Simulation summary

Al$_{2}$Ni (space group Immm, #71) | LDA | density of states N(E) averaged over approximately E$_{F}$ ± 0.2 eV: 0.262 states/eV per atom | mean magnitude of the group velocity on the Fermi surface: 7.879 10⁵ m/s
NaZn3B (space group P6/mmm), at 6 GPa | PBEsol (remark: doubtful) | density of states N(E) averaged over approximately E$_{F}$ ± 0.2 eV: 0.265 states/eV per atom
Ta$_{2}$VW$_{3}$ (space group Cmmm, #65) | PBEsol | density of states N(E) averaged over approximately E$_{F}$ ± 0.2 eV: 0.750 states/eV per atom
Hf3SiO4 (space group Imm2) | LDA | density of states N(E) averaged over approximately E$_{F}$ ± 0.2 eV: 0.366 states/eV per atom